Compound; Space group; Theory; Result
Nb6PtAg; Pm-3; r²SCAN; bulk modulus B_0 195 GPa
MgIn; R-3m; r²SCAN; "ε″ (interband, 0.5 eV) 50; ε″ (interband, 0.75 eV) 54; ε″ (interband, 1 eV) 21; ε″ (interband, 1.25 eV) 34; ε″ (interband, 1.5 eV) 28; ε″ (interband, 2 eV) 22"
CaMg2In8; C2/m; r²SCAN; "ε″ (interband, 0.5 eV) 179; ε″ (interband, 0.75 eV) 111; ε″ (interband, 1 eV) 84; ε″ (interband, 1.25 eV) 54; ε″ (interband, 1.5 eV) 39; ε″ (interband, 2 eV) 19"
Ti2BiS; R-3m; r²SCAN; volume 19 Å^3/atom
OsTe2Cl12; P-1; r2SCAN+rVV10; "E_hull 2 meV/atom; atomisation energy per atom 2.72 eV/atom; ρ 3.62 g/cm^3; SOC-corrected formation energy -0.758 eV/atom"
YBi3S6; P21/m; r2SCAN+rVV10; ΔE(VB1–VB2) 0.12 eV
Mg2IrAl; P63/mmc; r²SCAN; "average Bader volume of Mg 6.4 Å³; average Bader volume of Ir 46.9 Å³; average Bader volume of Al 10.0 Å³"
Ag6AuIn2; C2/m; r²SCAN; "plasma frequency 7.60 eV; root-mean-square Fermi velocity 12.4 ×10⁵ m/s; ρ_0 × λ 10.8 ×10⁻¹⁶ Ω m²; smallest principal plasma frequency 7.20 eV; largest principal plasma frequency 7.82 eV; product of resistivity and electron mean free path along the most favourable axis 10.2 ×10⁻¹⁶ Ω m²"
Ag5Zn; P-62m; r²SCAN; "ε″ (interband, 0.5 eV) 46; ε″ (interband, 0.75 eV) 27; ε″ (interband, 1 eV) 21; ε″ (interband, 1.25 eV) 27; ε″ (interband, 1.5 eV) 15; ε″ (interband, 2 eV) 3.8"
Hf2TiInN; P4/mmm; r²SCAN; "mean Bader effective charge Q_B of Hf 1.22 e; mean Bader effective charge Q_B of Ti 1.04 e; mean Bader effective charge Q_B of In -1.41 e; mean Bader effective charge Q_B of N -2.08 e"
La2IrZn3Ge4; P-4m2; r²SCAN; ρ 8.19 g/cm^3
Ti2Mo2Ni; I4/mmm; r²SCAN; bulk modulus B_0 195 GPa